Computed values

We ran AM05 on a neutral Mo-on-Nb antisite in Ti2NbMoN4 (space group P-3m1) (32-atom cell, from the pure elements) (remark: doubtful: it includes the strain energy of another functional's geometry) and found that its formation enthalpy is 0.87 eV.